Within HSE06, Bi2WO6 (Pca21) is found to have a theoretical least direct gap of 3.37 eV. Within HSE06, Cd2CuGaS4 (No. 8) is found to have a theoretical least direct gap of 1.14 eV. BeSe4Zn3 (No. 121) was studied in r2SCAN, where its magnetic moment equals 0.0 μB/atom. Within r2SCAN, Al2Fe3MgN8Si2 (No. 81) (remark: the magnetic order is undecided) is found to have a largest atomic moment of 3.35 μB, a magnetisation of 0.27 T, a size of the spin polarisation at Fermi level of 100 % and a lead of parallel spins over the best other order of -282 meV per magnetic atom. SrZn2N2 (P-3m1) was studied in r2SCAN, where its density equals 6.10 g/cm³, its energy above competing phases equals -5 meV/atom and its cohesive energy equals 3.29 eV/atom. Within r2SCAN, a (102) slab of GeMgN2 (No. 122) is found to have a surface energy of 2.0 J/m2. Within r2SCAN, B8Be3N6O6 (No. 25) is found to have a formation energy of -2.0 eV/atom. Within an index that was given by hand, B4ReW (No. 187) (gap: HSE06) (remark: with an index that was given by hand) is found to have a mask's difference in best focus between two pitches of 5.6 nm, a thickness for an optical density of 3 at 193 nm of 44 nm, a contrast of the mask's dense lines of 97.5 %, a film's refractive index n at 193 nm of 2.80 and a film's extinction coefficient k at 193 nm of 2.29. A (111) slab of S4Zr3 (No. 65) was studied in r2SCAN, where its work function equals 3.8 eV. HfTiTaNb3O8N4 (P21) was studied in Meep, on r²SCAN with the gap of HSE06, where its efficiency of a flat lens's zone at 532 nm equals 79 %. Within HSE06, F4LuRb (No. 11) is found to have a theoretical band gap of 8.7 eV. Al4BeSb4Te4Zn3 (No. 6) was studied in r²SCAN+rVV10, where its density equals 4.87 g/cm³, its energy above competing phases equals 20 meV/atom and its cohesive energy equals 3.18 eV/atom.